Calculated properties

GGA-PBEsol predicts that Sc2ZrFe4Ru2Sb3 (No. 139) has a density of 9.09 g/cm³, an energy above competing phases of 142 meV/atom and a states at Fermi level of 0.42 per eV per atom.
r²SCAN+rVV10 gives SnSe3 (P-3m1) a density of 5.73 g/cm³, an energy above competing phases of 52 meV/atom and a cohesive energy of 3.17 eV/atom.
r²SCAN+U gives CuNiO2 (No. 141) a formation energy of -1.00 eV/atom.
r²SCAN+rVV10 predicts that CuCoCr2Te6 (No. 160) (remark: the magnetic order is undecided) has a largest atomic moment of 3.13 μB, a magnetisation of 0.29 T, a size of the spin polarisation at Fermi level of 37 % and a lead of parallel spins over the best other order of 0.0 meV per magnetic atom.
r²SCAN predicts that Eu3Cu2Se4 (No. 143) has a formation energy of -1.52 eV/atom.
r²SCAN gives CaGeO4 (No. 1) a density of 3.37 g/cm³, an energy above competing phases of 85 meV/atom and a cohesive energy of 4.92 eV/atom.
r²SCAN predicts that Cr2TiN2 (No. 12) (treated as non-magnetic) has a formation energy of -0.82 eV/atom.
r²SCAN predicts that Mn2NF (No. 65) has a volume of 12.1 Å³/atom.
r²SCAN predicts that CuZrO3 (copper zirconate) (No. 7) has a magnetic moment of 0.00 μB/atom.
r²SCAN gives CoRu3Ga4 (No. 123) a largest atomic moment of 0.89 μB, a magnetisation of 0.00 T, a size of the spin polarisation at Fermi level of 0.00 % and a lead of parallel spins over the best other order of -14 meV per magnetic atom.
r²SCAN+U gives Cu3CdTc4O12 (No. 204) a shear modulus of 88 GPa and a Young's modulus of 235 GPa.
r²SCAN predicts that ScPdB (Cmcm) has a volume of 13.4 Å³/atom.
r²SCAN predicts that CaGaSb2 (P21/m) has a volume of 27.0 Å³/atom.
r²SCAN+rVV10 gives Be(NO3)F (No. 155) a volume of 19.0 Å³/atom.
r²SCAN gives the (100) surface of Zn2NCl (No. 33) a surface energy of 0.73 J/m2.
r²SCAN predicts that the (101) surface of LiScO2 (I41/amd) has a surface energy of 1.05 J/m2.
r²SCAN+rVV10 gives the (010) surface of CsTaSeS2 (No. 36) a surface energy of 0.23 J/m2.
r²SCAN predicts that K3CuSb2 (No. 4) (treated as non-magnetic) has a formation energy of -0.43 eV/atom.
r²SCANh gives SrO (strontium oxide) (No. 129) a formation energy of -2.68 eV/atom. In experiments on SrO (Fm-3m), the formation enthalpy is -592 kJ/mol (298 K).
HSE06 gives Al11As7Te6 (No. 216) a magnetic moment of 0.00 μB/atom.
r²SCAN+rVV10 gives Cu5AgP2 (P-4) a magnetic moment of 0.00 μB/atom.
r²SCAN gives NiGe4 (No. 166) a density of 6.08 g/cm³, an energy above competing phases of 96 meV/atom, a cohesive energy of 4.04 eV/atom and a states at Fermi level of 0.28 per eV per atom.
r²SCAN+U predicts that BaV6O16 (P-1) has a density of 3.36 g/cm³.
r²SCAN gives ScGaSiO5 (Pnma) a formation energy of -2.97 eV/atom.
r²SCAN+rVV10 gives Ga4SnSb2Se (No. 121) a volume of 27.5 Å³/atom.
r²SCAN gives LaGaWO6 (Pna21) a volume of 12.3 Å³/atom.
r²SCAN+rVV10 predicts that HgNiSe2 (No. 140) has a volume of 21.7 Å³/atom.
diffusion Monte Carlo on cohesion (with LDA's fixed nodes) gives BSe2 (Pnma) a cohesive energy by diffusion Monte Carlo of 3.91 eV per atom.
r²SCAN predicts that Cr2InC (No. 194) has a bulk modulus of 121 GPa.
r²SCAN gives SrW5Si3 (No. 129) a density of 11.87 g/cm³, an energy above competing phases of 161 meV/atom, a cohesive energy of 6.25 eV/atom and a states at Fermi level of 0.49 per eV per atom.
r²SCAN gives Ga2AlB3 (No. 2) (treated as non-magnetic) a density of 4.61 g/cm³, a cohesive energy of 4.57 eV/atom and a states at Fermi level of 0.164 per eV per atom.
r²SCAN gives Gd3Nb4O3 (No. 6) a formation energy of -1.77 eV/atom.